Computed values

Calculations on tetragonal Ru4Sc5Sr [P4/nmm] with DFT (r2SCAN) yield a net magnetic moment of 0.00 μB/atom.

With DFT (r2SCAN), we obtain for h-RuHfP a net magnetic moment of 0.00 μB/atom.